Calculated properties

## Ni2AuGa [P4/mmm], Zn_Ga, site fraction 1/8
PBEsol results
remark: doubtful: the average over energy may be far from the value at the Fermi level itself, and can even change the other way
electronic density of states near the Fermi level (within about 0.4 eV): 0.747 states/eV per atom

## Y5S6 [C2/m]
r2SCAN-L results
electronic density of states near the Fermi level (within about 0.4 eV): 0.366 states/eV per atom

## Mg2YPd4Zn [R-3m], neutral Y-on-Mg antisite, 32-atom cell
PBEsol results
electronic density of states near the Fermi level (within about 0.4 eV): 0.429 states/eV per atom

## L12 NbRu3 [Pm-3m]
HISS results
electronic density of states near the Fermi level (within about 0.4 eV): 0.797 states/eV per atom

## V12Al3Ge [Pmmm], Ga_Al (site 2 of 2), site fraction 1/6
optB88-vdW results
electronic density of states near the Fermi level (within about 0.4 eV): 1.363 states/eV per atom

## Sc2SbTe [R-3m], Mo substituting for Sc, 1 in 14
mBEEF results
electronic density of states near the Fermi level (within about 0.4 eV): 0.511 states/eV per atom

## Pd [Fm-3m], Re substituting for Pd, 6.25% Re
HISS results
electronic density of states near the Fermi level (within about 0.4 eV): 0.788 states/eV per atom

## La2PtGe3 [Pmm2], Ba_La (next to 10 Ge and 2 Pt), site fraction 1/8
r2SCAN-L results
electronic density of states near the Fermi level (within about 0.4 eV): 0.445 states/eV per atom

## LaAg2Sn [P63/mmc], Ge substituting for Sn, 1 in 8
PBEsol results
electronic density of states near the Fermi level (within about 0.4 eV): 0.613 states/eV per atom

## NbWCo4 [P-3m1], O_i[0], supercell size: 36 atoms
MS1 results
electronic density of states near the Fermi level (within about 0.4 eV): 1.181 states/eV per atom

## RhCr3S6 [R-3], Sn_Cr (site 2 of 2), site fraction 1/9
HSE06 results
electronic density of states near the Fermi level (within about 0.4 eV): 0.088 states/eV per atom
spin polarisation near the Fermi level: -81.42 %
net spin magnetisation per cell: 5 μ_B
largest atomic spin magnetic moment: 3.182 μ_B

## Zr6InC [R-3], B_C, site fraction 1/4
r2SCAN results
remark: doubtful: the average over energy may be far from the value at the Fermi level itself, and can even change the other way
electronic density of states near the Fermi level (within about 0.4 eV): 0.889 states/eV per atom